Formula	Symmetry	Method	Formation energy [eV atom⁻¹]
Ag6SeSCl2	P1	r2SCAN	-0.32
Eu2IrGa3	P63/mmc	r2SCAN	-0.69